DFT results

K2ZnH2O in No. 63; r2SCAN; average volume per atom 18.3 Å³ per atom
La2Cu2O5 in No. 55; r²SCAN+U; average volume per atom 12.7 Å³ per atom
La2NiHfO6 in No. 14; r²SCAN+U+rVV10; average volume per atom 13.0 Å³ per atom
AlBSF4 in C2, no spin; r²SCAN+rVV10; average volume per atom 12.7 Å³ per atom